| formula | symmetry | method | E_form [eV/atom] |
|---|---|---|---|
| Zn3InAlSe6 | R3 | PET-OMat-S (machine-learned potential) | -0.70 |
| PbCaSn2O6 | P4/mmm | HSE06 | -1.78 |